At the scalar-relativistic CCSD(T) level, the N–K pair (neutral atoms, isolated) (most stable electronic state found, E = 0 for the dissociated atoms) (remark: not checked against measurements) shows an interaction energy (0.35 Å apart) of 894.6 eV, an interaction energy (0.4 Å apart) of 647.6 eV, an interaction energy (0.45 Å apart) of 485.8 eV, an interaction energy (0.5 Å apart) of 373.3 eV, an interaction energy (0.6 Å apart) of 221.5 eV and an interaction energy (0.7 Å apart) of 127.2 eV.

According to DFT-r2SCAN, an O atom (bonded to 4 In; 3.32 Å from the defect) at interstitial H (charge +1; as a hydroxyl; nearest metals Ga at 2.5 Å, Ga at 2.7 Å, In at 2.7 Å, In at 2.7 Å and Ga at 2.8 Å) in amorphous InGaO_x (In/Ga = 1/1) (remark: not checked against measurements; a learned potential made the glass; without the cell's charged background, about 0.2 eV higher per unit of positive charge; with the core hole its sign may differ) has an initial-state O 1s binding-energy shift (relative to its element's mean in the defect-free film) of 0.08 eV and an initial-state O 1s binding-energy shift (relative to the same atom without the defect) of 0.29 eV.

At the DFT-PBEsol level, polar orthorhombic (Pca21) Hf0.25Zr0.75O2 with Ce on 3.12% of the cation sites (unstressed, one Zr24Hf7CeO64 SQS, uniform polarization inversion, polar → tetragonal → reversed polar) (remark: not checked against measurements) shows a switching barrier of 42.7 meV per formula unit, an energy of the reversed state relative to the start, with the dopants left in place of -0.2 meV per formula unit and a spontaneous polarization (half the charge switched along c) of 53.2 μC/cm².

At the HISS level, complex of one oxygen vacancy and 2 hydrogen atoms near the a-HfO2/a-In2O3 interface (z = 2.4 Å into amorphous In2O3, with z = 0 at interface 1) (remark: one site in one model; a lower structure may be missing; the passivant doesn't stay bonded at the defect; a nearby site is lower; a lower state of another sort isn't counted; not checked against measurements) shows a binding energy (positive if bound) relative to 2 free H atoms (Fermi level at the VBM of amorphous In2O3) of 10.62 eV and a binding energy (positive if bound) relative to 2 free H atoms (Fermi level at mid-gap of amorphous In2O3) of 7.66 eV.